Calculated properties

crystal  space group  system  functional  remark  result
Au3Ag2In2Sn2  Imm2  -1.5% biaxial strain in the (100) plane  GGA-PBE  -  density of states N(E) averaged over approximately EF ± 0.2 eV 0.362 states/eV per atom; E(ε) − E(0) 2.738 meV/atom; mean biaxial stress (tension positive) -1.258 GPa
B2 MgAg  Pm-3m  +3% biaxial strain in the (001) plane, other dimensions held  PW91  -  density of states N(E) averaged over approximately EF ± 0.2 eV 0.292 states/eV per atom; average Fermi velocity 12.45 10⁵ m/s; E(ε) − E(0) 13.34 meV/atom; mean biaxial stress (tension positive) 3.627 GPa
HfSn2GeO8  Pmmm  -0.8% biaxial strain in the (100) plane  PBE0@PBE  -  calculated VBM–CBM gap 3.84 eV
AlB3N4  Imm2  at 4.5 GPa  r2SCAN+D3(BJ)  doubtful  hole eff. mass (directional harmonic avg.) 1.140 m_0